With BEEF-vdW, we obtain for Pt<sub>2</sub>Au<sub>2</sub>Cu<sub>3</sub> (space group P-1) an electronic density of states near the Fermi level (within about 0.4 eV) of 0.417 states/eV per atom.

Calculations on P<sub>C</sub> (next to 6 V) in NbVC (space group P3m1) (1 of 12 replaced) with HSE06 yield an electronic density of states near the Fermi level (within about 0.4 eV) of 0.356 states/eV per atom.

Calculations on Mg<sub>Ag</sub> in La<sub>2</sub>RuAgC (space group P4/mmm) (1 of 6 replaced) with LDA yield an electronic density of states near the Fermi level (within about 0.4 eV) of 0.563 states/eV per atom.

Calculations on ScCrO4 (space group I41/amd) with PBEsol+U yield an electronic density of states near the Fermi level (within about 0.4 eV) of 0.121 states/eV per atom, a spin polarisation of the electronic states near the Fermi level of 99.96 % and a maximum local spin moment of 1.046 μB.

With LDA+SOC, we obtain for Ga<sub>Pt</sub> (site 1 of 3) in Pt<sub>5</sub>Ni<sub>4</sub>Cu (space group P4/mmm) (20% Ga doping) an electronic density of states near the Fermi level (within about 0.4 eV) of 1.185 states/eV per atom, a net magnetic moment of the simulation cell (spin only) of 1.714 μB, a maximum local spin moment of 0.493 μB and a magnitude of the largest atomic orbital magnetic moment of 0.039 μB.

Calculations on Mg<sub>4</sub>ZrNb<sub>3</sub>N<sub>8</sub> (space group R-3m) with HSE06 yield an electronic density of states near the Fermi level (within about 0.4 eV) of 0.212 states/eV per atom.

With PBEsol, we obtain for C<sub>i</sub><sup>0</sup> in In<sub>9</sub>Sn<sub>2</sub>Bi (space group P4/mmm) (calculated in a cell of 24 atoms) an electronic density of states near the Fermi level (within about 0.4 eV) of 0.495 states/eV per atom.

With SG4, we obtain for Sn<sub>Mg</sub> in MgTi<sub>3</sub>C (space group Pm-3m) (1 of 8 replaced) an electronic density of states near the Fermi level (within about 0.4 eV) of 0.649 states/eV per atom.